Calculated properties

compound, space group, system, theory, remark, result
the reaction MoCl5* + SiI3* → MoCl4* + SiClI3* on Mo/Si-terminated tetragonal MoSi2(110), -, -, harmonic transition-state theory on optB88-vdW//rev-vdW-DF2, the same calculation in rev-vdW-DF2 missed its lab check on barriers, "log10(kf/s⁻¹) at 200 °C, per site at unit coverages 2.9; log10(kf/s⁻¹) at 300 °C, per site at unit coverages 4.7; log10(kf/s⁻¹) at 400 °C, per site at unit coverages 5.9; log10 of the backward rate constant in site⁻¹ s⁻¹ at 300 °C and unit coverages 4.0"
hydroxylated α-Al2O3(0001) slab carrying 15.3 bridging OH groups per square nanometre, -, "reaction OH* + N2H4 → NHNH2* + H2O (surface group's replacement), computational cell spanning 1.37 nm^2", r2SCAN+rVV10, not checked against measurements, "initial-state adsorption energy ΔE_ads (negative if energetically favourable) -0.69 eV; ΔE_rxn (separated reactants → separated products, best site found) 0.69 eV"
aqueous oxidation of the Si-Si bond of SiH3-SiH3 (a cluster model of silicon) by H2O2 with HCl, -, "extra explicit H2O: 3, etchant: 1 M and preassociated, oxidation: multistep", DLPNO-CCSD(T)/CBS//B3LYP-D4 plus ωB97M-V/SMD solvation, this method missed its lab check; the change with temperature is unreliable; the vibrations don't confirm a saddle, log10 of the Eyring rate constant per bond (s⁻¹) at 80 °C and 1 M preassociated etchant -9.6
reaction HfI4(g) + 3/2 (CH3)3CNH2(g) → HfN(s) + CH3C(CH2)CH3(g) + 1/2 CH3C(CH3)NH(g) + 1/2 CH3I(g) + 7/2 HI(g), -, -, RPBE//rev-vdW-DF2, "this method missed its lab check, putting depositions too far uphill", electronic reaction energy ΔEr 3.64 eV; reaction Gibbs energy at 200 °C with all gaseous species at partial pressures of 1 bar 1.06 eV; reaction Gibbs energy at 300 °C with all gaseous species at partial pressures of 1 bar 0.65 eV; reaction Gibbs energy at 400 °C with all gaseous species at partial pressures of 1 bar 0.23 eV
amorphous Ga-Zn oxide (Ga:Zn = 1:1), -, "O atom (bonded to 2 Ga and 1 Zn; 2.98 Å from the defect) at interstitial H (charge -1; as a hydroxyl; nearest metals Zn at 2.2 Å, Ga at 2.5 Å, Zn at 2.5 Å, Zn at 2.7 Å and Ga at 3.0 Å)", LAK on r2SCAN geometries, such values missed their lab check; a learned potential made the glass; metals trap two of the electrons, oxygen-17 quadrupolar coupling C_Q -4.60 MHz
a-GaZnO (Ga:Zn = 1:2), -, "Zn atom (bonded to 4 O at 1.89 to 2.05 Å), non-defective cell, melt-quench realization 5", HSE06 on r2SCAN geometries, such values missed their lab check; a learned potential made the glass, ⁶⁷Zn quadrupole coupling C_Q (eQV_zz/h) -22.9 MHz
cubic Y2O3, Ia-3, "Zr on Y's site next to interstitial H, charge -1, spin 1/2, on the Y site with 6 O at a mean 2.28 Å, about C1 symmetry, nucleus: O with 1 Zr at 2.15 Å and 3 Y at 2.26 to 2.36 Å, 2.15 Å from the atom with the most spin", HSE, -, integrated p spin density inside the atomic PAW sphere 0.011 electrons
oxygen vacancy with added hydrogen near the interface between SiO2 and (001) silicon, -, "5.3 Å deep in a-SiO2, measured from interface 1", r²SCAN, one site in one model; the same calculation in HSE06 missed its lab check, thermodynamic transition level ε(+1/0) relative to the Si valence band maximum 0.66 eV
cubic BAs, F-43m, "Si(B)-Si(B) complex, lowest formation energy configuration for each q", HSE, the pair may not be bound; not checked against measurements, "Fermi level above EV at which the stable charge state changes between +2 and +1, for a hydrostatic volume change of -1.5% 1.411 eV; Fermi level above EV at which the stable charge state changes between +2 and +1, for a hydrostatic volume change of +1.5% 1.449 eV; charge transition level ε(+2/+1) relative to the VBM at -2% biaxial strain in the (001) plane, most favorable defect orientation 1.192 eV; charge transition level ε(+2/+1) relative to the VBM at +2% biaxial strain in the (001) plane, most favorable defect orientation 1.165 eV; defect level E(+2/+1) − Ev in the most stable orientation, uniaxially stressed along [110] to -1% strain 1.308 eV; defect level E(+2/+1) − Ev in the most stable orientation, uniaxially stressed along [110] to +1% strain 1.369 eV"
Si(NH2)3-NH2 cluster (model of Si3N4) at the intermediate of aqueous Si-N bond cleavage by HF, -, "no further explicit waters, etchant at 1 mol/L, associative path; at this point: adduct", ωB97M-V/SMD//B3LYP-D4, -, Wiberg index of the scissile Si–N bond to the leaving group 0.38; charge of the central Si in Knizia's intrinsic atomic orbital scheme 1.77 e; IAO charge q(N) of the leaving atom -0.77 e; Wiberg bond index (WBI) for the new Si-F bond 0.48
H in-diffusion at Al/Ru-terminated RuAl(110), -, "θ_H = 10.5 nm⁻² (8 atoms/cell), least-bound atom, IS: lowest subsurface minimum at depth ≤ 2.15 Å, FS: lowest minimum at depth 2.15–4.3 Å, rest of the adlayer still adsorbed", rev-vdW-DF2, not checked against measurements, overall activation barrier Ea (not ZPE-corrected) 0.14 eV; zero-point energy correction to the barrier -0.05 eV; prefactor of the rate constant at 300 °C 1e+13 s⁻¹
hydroxylated m-HfO2(001) at a bridging OH coverage of 7.6 nm⁻², -, "Hf atom (bonded to 4 Cl, and to 3 O of the surface) of intact adsorbed HfCl4, surface coverage 0.95 nm⁻²", PBEsol ΔSCF on r2SCAN+rVV10 geometries, "not checked against measurements; partly dissociated, with a bond stretched by over 18%; less sure for a transition metal in a compound", Hf 4f7/2 binding energy shift relative to Hf bonded to 4 Cl in gas-phase HfCl4 -2.36 eV
gas-phase ligand exchange MoO2(acac)2 + Zn(C2H5)2 → MoO2(C2H5)(acac) + Zn(C2H5)(acac), -, acac: acetylacetonate, PW6B95-D3(BJ)//ωB97X-D3(BJ), not checked against measurements, ΔH of reaction at 298 K -28.5 kJ mol⁻¹
NbAs, I41md, "freestanding (001) thin film (t = 2.95 nm), 20 atomic planes, asymmetric terminations, upper face ending in Nb and carrying ordered O adatoms at a coverage of 8.3 nm⁻², 300 K, in-plane transport along the less conducting <100> axis, site-projected within atomic spheres", r²SCAN, -, "G_layer/G_total (ballistic, layer 12 from the top, As) 0.4 %; G_layer/G_total (ballistic, layer 13 from the top, Nb) 4.3 %; G_layer/G_total (ballistic, layer 14 from the top, As) 0.9 %; G_layer/G_total (ballistic, layer 15 from the top, Nb) 6.1 %; G_layer/G_total (ballistic, layer 16 from the top, As) 1.1 %; G_layer/G_total (ballistic, layer 17 from the top, Nb) 7.1 %"
tetragonal GeO2, -, "point defect Cu(Ge), charge 0, spin 3/2, about Cs symmetry, nucleus: O with 2 Ge at 1.82 to 1.87 Å and 1 Cu at 1.94 Å, 1.94 Å from the atom with the most spin", HSE, -, "¹⁷O isotropic hyperfine coupling constant -20.5 MHz; axial component of the ¹⁷O hyperfine tensor, (A∥ − A_iso)/2 -7.59 MHz; ¹⁷O CQ 8.36 MHz; EFG asymmetry (Vxx − Vyy)/Vzz 0.29; net spin within the atom's Voronoi cell 0.129 electrons; site-projected net spin of s character (PAW sphere) 0.008 electrons"
V2AlC, P63/mmc, "MAX phase, [0001] uniaxial tension, transverse stresses relaxed", r²SCAN, -, elastic strain energy per atom under a tensile strain of 15% 202.2 meV/atom; elastic strain energy per atom under a tensile strain of 17.5% 261.1 meV/atom; elastic strain energy per atom under a tensile strain of 20% 322.0 meV/atom; elastic strain energy per atom under a tensile strain of 22.5% 382.8 meV/atom; elastic strain energy per atom under a tensile strain of 25% 441.8 meV/atom
the gas-phase protolysis SiH2Cl2 + HBr → SiH2BrCl + HCl, -, -, ωB97X-D3(BJ), -, length of the new silicon–bromine bond in the first reaction product 2.20 Å; Si–Br Mayer bond order in the first product (new bond) 1.18; charge on Si in the first product from Hirshfeld population analysis 0.33 e; H-Cl bond length in the second product (bond formed by the reaction) 1.28 Å; MBO(H–Cl) for the new bond in the second product 0.99
amorphous In-Ga-Zn oxide (In:Ga:Zn = 1:3:6), -, metal with a share of the trapped electrons at an O vacancy (charge 0), HSE06 ΔSCF on r2SCAN geometries, not checked against measurements; a learned potential made the glass; some sites may ionize in a larger cell; some sites include a lasting rearrangement of the glass, "average Ga 2p binding energy shift for 31 sites occupied by Ga, with respect to the Ga average in the defect-free film -0.36 eV; Ga 2p binding energy minus its mean value in the defect-free film (minimum over 31 Ga sites) -0.98 eV; XPS binding-energy shift of Ga 2p from the gallium average in the defect-free film (highest value among 31 sites where the probed atom is Ga) 0.78 eV; Ga 2p binding energy shift scatter (1σ, 31 sites where the selected atom is Ga) 0.37 eV; average Zn 2p binding energy shift for 24 sites occupied by Zn, with respect to the Zn average in the defect-free film 0.00 eV; Zn 2p binding energy minus its mean value in the defect-free film (minimum over 24 Zn sites) -0.72 eV"
a-HfO2 on a-In3GaZn2O8, -, In atom (bonded to 5 O at 2.09 to 2.25 Å; 2.4 Å from the defect's centre; 0.5 Å into the amorphous In3GaZn2O8 from the interface) at an O vacancy with added 2 H (charge +4; 2.1 Å into the amorphous In3GaZn2O8 from the interface) in a stack, PBEsol ΔSCF on HSE06 geometries, atoms' shifts narrowly missed their lab check; one small model of the interface; includes a wider rearrangement of the stack; the passivant doesn't stay bonded at the defect; a final state kept from drawing electrons into an empty level, defect-induced shift in the In 3d binding energy of the same atom 1.21 eV; initial-state In 3d binding energy shift relative to the same atom in the defect-free structure 1.25 eV; final-state contribution to the In 3d core-level shift relative to the same atom without the defect -0.04 eV
gaseous NbF5(NHMe2), -, name: (dimethylamine)pentafluoroniobium, binary-encounter-Bethe (BEB) theory on Hartree-Fock orbitals with an ωB97M-V threshold, not checked against measurements, "kiz (Maxwellian, Te = 2 eV) 5.4e-17 m³/s; kiz (Maxwellian, Te = 3 eV) 7.3e-16 m³/s; kiz (Maxwellian, Te = 5 eV) 7.8e-15 m³/s; kiz (Maxwellian, Te = 10 eV) 6.2e-14 m³/s"
OH⁻ cleavage TS of the Al-N bond of the AlN cluster model AlCl2(H2O)-NH2 in aqueous solution, -, "3 further explicit waters, etchant at 1 mol/L, hydrolysis; at this point: Al-N breaks", ωB97M-V/SMD//B3LYP-D4, -, Wiberg index of the scissile Al–N bond to the leaving group 0.11; charge of the central Al in Knizia's intrinsic atomic orbital scheme 1.21 e; IAO charge q(N) of the leaving atom -0.84 e
clean Si(100)-p(2×2) buckled-dimer surface after addition of 1.7 HCl per nm², -, "recoil ejection of H from the surface, T = 0 K, cell area A = 1.18 nm², E_recoil = 3.706 eV, outward and ⊥ surface, H bound to 1 surface Si, height −0.51 Å relative to the topmost atom, single trajectory", r2SCAN molecular dynamics, -, local magnetic moment in the atomic spheres of the H at 2.14 fs 0.00 Bohr magnetons; local magnetic moment in the atomic spheres of the H at 4.94 fs 0.00 Bohr magnetons; local magnetic moment in the atomic spheres of the H at 9.17 fs 0.32 Bohr magnetons; local magnetic moment in the atomic spheres of the H at 15.19 fs 0.36 Bohr magnetons
"TiO2:Ga (rutile, 2 Ga_Ti + 1 V_O in 8 f.u.)", -, "lowest-energy arrangement considered, (101) film with in-plane lattice parameters fixed to those of RuO2, SG P1", r2SCAN+rVV10, not checked against measurements; for one orientation of the dopants; the film keeps a shear from its dopants' order, in-plane strain εa imposed through the basal lattice constant (tensile > 0) -2.50 %; imposed in-plane lattice strain via the c-axis length (+ = tensile) 4.45 %
gas-phase oxidative addition Cu(hfac) + CH3CH2I → Cu(C2H5)(hfac)I, -, hfac: hexafluoroacetylacetonate, ωB97M-V//ωB97X-D3(BJ), -, Eckart tunneling coefficient of the highest-lying transition state at 100 °C 1; Eckart tunneling coefficient of the highest-lying transition state at 200 °C 1; Eckart tunneling coefficient of the highest-lying transition state at 300 °C 1; Eckart tunneling coefficient of the highest-lying transition state at 400 °C 1
4H-SiC, -, "V(C)-N(C) complex, hexagonal and quasi-cubic C sites, net spin 0 μB at charge +1 and 1 μB at charge 0, metastable configuration at charge +1", r²SCAN, such values missed their lab check, emission FWHM at 0 K for electron capture in charge state +1 0.39 eV; luminescence band width at 0 K for capture of a hole by the defect with charge 0 0.37 eV
"CCHCC(ads) on (Al,Ir)-terminated IrAl(110) with preadsorbed Al (15.6 nm⁻²)", -, periodic surface cell of 1.02 square nanometres, optB88-vdW//rev-vdW-DF2, the same calculation in rev-vdW-DF2 missed its lab check on clean surfaces; an adsorbed state may be short-lived, formation energy relative to CH4(g) and H2(g) 6.12 eV; change in E_ads with respect to the pristine surface (positive = less strongly bound) -0.55 eV
rearranged form of amorphous InGaZnO4 with OH, -, "recoil ejection of Ga from the surface, kick along the outward normal to the Ga atom, which has 4 Ga-O bonds to the surface and lies 1.74 Å below the highest atom, 1.16 nm² cell at 0 K", RPBE on r2SCAN geometries, not checked against measurements; a learned potential made the glass, "E_removal (neutral Ga to infinite separation, unrelaxed) 10.07 eV"
"AlN:Sn (P63mc, [Sn] = 1.3×10²¹ cm⁻³, 2.78% of Al sites)", -, "regularly spaced neutral dopants, constrained to the pristine r2SCAN cell, no SO coupling", TASK on r2SCAN geometries, not checked against measurements, mean energy of the majority-spin Sn p level in the conduction band (above the valence band edge) 6.08 eV; bottom of the majority-spin Sn p level in the conduction band (above the valence band edge) 5.89 eV; top of the majority-spin Sn p level in the conduction band (above the valence band edge) 6.24 eV; filling of the majority-spin Sn p level in the conduction band 0.0 %; share on Sn of the majority-spin Sn p level in the conduction band 38 %
beta-Si3N4, -, "point defect Ir(Si), charge 0, spin 1/2, about Cs symmetry, nucleus: Ir with 5 N at 1.86 to 2.49 Å, part of the defect and with the most spin", r2SCAN on HSE06 geometries, "transition-metal guests' couplings missed their lab check; the orbital term is left out, and may be large; the isotropic part lacks core polarization; in a test radical the isotropic part was over 25% off the all-electron value", anisotropic ¹⁹³Ir hyperfine constant b (A∥ = a + 2b) 19.1 MHz
interstitial N near the interface of SiO2 on Si3N4, -, "3.1 Å into the amorphous Si3N4 from interface 1, bonded to 1 N + 2 Si at charge +1, bonded to 3 Si at charge -3", HISS, one site in one model; the same calculation in HSE06 missed its lab check, "disproportionation energy U_eff for 2 D^q → D^(q+1) + D^(q−1), q = 0 0.83 eV; disproportionation energy U_eff for 2 D^q → D^(q+1) + D^(q−1), q = -1 1.98 eV; disproportionation energy U_eff for 2 D^q → D^(q+1) + D^(q−1), q = -2 -0.25 eV"
a-InGaO (In:Ga = 1:5), -, "O atom (neighbours Ga at 1.86 Å (which has 5 O), Ga at 1.91 Å (4 O), Ga at 1.97 Å (6 O); 2.93 Å from the defect) at an O vacancy with one H 3.3 Å away (charge 0; as H on metal; the missing O was bonded to 3 Ga; the metals nearest to the vacant site are Ga at 1.4 Å, Ga at 1.8 Å, Ga at 2.2 Å, Ga at 3.2 Å and Ga at 3.6 Å)", HSE06 on r2SCAN geometries, not checked against measurements; a learned potential made the glass; this form is never the stable one in HSE06, A_iso(¹⁷O) -40.1 MHz; smallest-magnitude ¹⁷O A-tensor principal component -27.1 MHz; principal ¹⁷O HFCC (middle in magnitude) -27.4 MHz; ¹⁷O HFC tensor principal value of greatest magnitude -65.9 MHz
N2H4* → 2 NH2* on Cp-precovered Ir(111) (1.9 Cp/nm²), -, periodic surface cell of 1.61 square nanometres, r2SCAN+rVV10//rev-vdW-DF2, the same calculation in rev-vdW-DF2 missed its lab check on clean surfaces' barriers; the layer has a lower arrangement that the search missed; the clean surface's cell may differ in width, difference in gas-referenced transition-state energy between the covered and clean surfaces (covered − clean) 0.49 eV